Formula	Symmetry	System	Method	Computed band gap [eV]
NaY₂AgSe₄	P2/m	-	HSE	2.54
AgAuN₄Te₂	P-1	-0.75% [010] uniaxial strain	HSE06+D3	0.68